Calculated properties

formula  system  theory  remark  result
amorphous SiO2 surface with 4.1 OH groups per nm²  band of the symmetric Si-O stretch of O bonded to two Si (mixed with the skeletal bend at Si bonded to C, Cl and two O; the higher in wavenumber of 2 such; 3 modes per cell) at the reacting site after the step O-H* + O-Si(nPr)Cl2* → (O)2Si(nPr)Cl* + HCl (earlier: Si(nPr)Cl3 binds at O-H and loses Cl as HCl), simulation cell of 1.5 nm²  r²SCAN+rVV10  one small patch, and a learned potential made the glass; the product may have lower forms  mean length of the stretching bonds 1.639 Å; Cartesian force constant between the bond's two atoms (along the bond) 23.4 eV/Å²
clean 2×1-reconstructed Si(001) surface  band of the antisymmetric Sn-H stretch of SnH2 bonded to Ge (one mode per cell) at the reacting site after the step SnH4(g) → SnH3* + H* (at neighbouring atoms of two dimers in one row (bare Si and bare Ge)), simulation cell of 2.4 nm²  r²SCAN+rVV10  the product may have lower forms  mean length of the stretching bonds 1.717 Å; Cartesian force constant between the bond's two atoms (along the bond) 12.7 eV/Å²
(0001) face of beta-Si3N4 carrying 6.0 NH2 sites and 6.0 NH sites per nm²  band of the symmetric N-H stretch of weakly hydrogen-bonded NH2 bonded to Hf and Si (2 modes per cell) at the reacting site after the step N-H* + N-HfCl3* → (N)2HfCl2* + HCl (earlier: HfCl4 binds at N-H and loses Cl as HCl), simulation cell of 1.5 nm²  r²SCAN+rVV10  the product may have lower forms  mean length of the stretching bonds 1.020 Å; Cartesian force constant between the bond's two atoms (along the bond) 38.9 eV/Å²; hydrogen-bond length from H to N 2.25 Å